DFT results

Compound & Symmetry & System & Theory & Remark & Result \\
\hline
Ga₂Al₄O₉ & P3̄c1, #165 & temp. 600 K & r²SCAN & - & phonon frequency at 50% of cumulative κ_lat (grain size 100 nm) 114 1/cm; phonon frequency at 90% of cumulative κ_lat (grain size 100 nm) 388 1/cm \\
BiCuSCl₂ & Cmcm, #63 & holes & HSE06 + spin-orbit coupling & - & Seebeck coefficient at 900 K and a carrier concentration of 1e+18 cm⁻³ 714 μV/K; Seebeck coefficient at 900 K and a carrier concentration of 1e+19 cm⁻³ 582 μV/K; Seebeck coefficient at 900 K and a carrier concentration of 1e+20 cm⁻³ 385 μV/K; Seebeck coefficient at 900 K and a carrier concentration of 1e+21 cm⁻³ 190 μV/K \\
InZr₃N₂ & P6₃/mmc, #194 & - & r²SCAN & - & ρ(300 K) 90.0 μΩ-cm \\
δ-aluminium hydroxide & - & - & r²SCAN & signs depend on the cell's orientation & frequency-doubling coefficient d14 -0.16 pm/V \\
Cu₂HgI₄ (copper mercury iodide) & P4̄2m, #111 & - & r2SCAN+rVV10 and r2SCAN & signs depend on the cell's orientation & e14 component of the piezoelectric stress tensor -0.30 C/m2; e36 component of the piezoelectric stress tensor -0.28 C/m2 \\
Hg₃O₂Cl₂ & P2₁/c, #14 & - & r²SCAN & without LO-TO splitting & highest phonon wavenumber at q = 0 (without LO–TO splitting) 531 1/cm \\
Rb₃PdF₅ & P4/mbm, #127 & holes & HSE06 + spin-orbit coupling & The holes are so heavy that they may hop rather than move in bands, which the calculation assumes & highest power factor normalised by the relaxation time at 300 K 3.4 ×10¹⁰ W/(m K² s); highest power factor normalised by the relaxation time at 600 K 2.2 ×10¹⁰ W/(m K² s); highest power factor normalised by the relaxation time at 900 K 1.7 ×10¹⁰ W/(m K² s) \\
BaMg₂Bi₂ & P3̄m1, #164 & temp. 600 K & r2SCAN+rVV10 & - & phonon frequency at 50% of cumulative κ_lat (grain size 100 nm) 51 1/cm; phonon frequency at 90% of cumulative κ_lat (grain size 100 nm) 75 1/cm \\
Sr₂GeTe₂S₂ & P2₁/m, #11 & temp. 300 K & r2SCAN+rVV10 & - & 50% thermal conductivity accumulation frequency 27 1/cm; 90% thermal conductivity accumulation frequency 117 1/cm \\
GaAlF6 & R-3 & - & r²SCAN & - & volume per atom 11.1 Å³/atom \\
Y2Zr2O7 & C2/m & at 300 K & r²SCAN & - & κ_L ∥ a (within one 100 nm grain) 3.7 W/(m·K); lattice thermal conductivity along the b axis within a single 100 nm grain 3.1 W/(m·K); intragranular κ_lat along the c axis (grain size 100 nm) 2.9 W/(m·K) \\
Mg₂(AsO₄)F & Cc, #9 & - & r²SCAN & without LO-TO splitting & highest phonon wavenumber at q = 0 (without LO–TO splitting) 931 1/cm \\
Sb2TeS5 & Cmcm & - & r2SCAN+rVV10 and r2SCAN & - & average electronic dielectric constant 16.13 \\
Bi4In2S9 & P-3c1 & electrons & HSE06 + spin-orbit coupling & - & Seebeck coefficient at 900 K and a carrier concentration of 1e+18 cm⁻³ -493 μV/K; Seebeck coefficient at 900 K and a carrier concentration of 1e+19 cm⁻³ -352 μV/K; Seebeck coefficient at 900 K and a carrier concentration of 1e+20 cm⁻³ -182 μV/K; Seebeck coefficient at 900 K and a carrier concentration of 1e+21 cm⁻³ -73 μV/K \\
Ba2HfS4 & I4/mmm & - & r2SCAN + spin-orbit coupling & The undoped crystal's own electrons and holes change the coefficient by 10 μV/K or more up to 10¹⁸ per cm³ at 900 K, and the second set's often at heavier doping and lower temperature too. Those values hang on the gap, and on giving electrons and holes the same relaxation time. r2SCAN usually makes a gap too narrow. HSE06 gives these bands a gap of 1.62 eV & intrinsic Seebeck coefficient at 600 K with DOS scattering -988 μV/K; intrinsic Seebeck coefficient at 900 K with DOS scattering -674 μV/K \\
Sc4Se3S2 & C2/m & - & r²SCAN & - & EPC constant λ 0.39; relative contribution of the three lowest phonon branches to λ 13 %; superconducting critical temperature T_c 0.27 K; T_c (anisotropic) 0.38 K; Tc (McMillan) 0.31 K; T_c^AD 0.31 K \\